orthorhombic W$_2$Ru$_5$Ir in Amm2, no. 38 by HSE06 → lowest optical phonon frequency at Γ (imaginary shown as negative) 106.1 cm⁻¹
orthorhombic Ca$_2$CoCuO$_4$ in Immm, no. 71, Immm ordering, 100% unlike pairs by BEEF-vdW → total magnetic moment per atom 0.37 μB/atom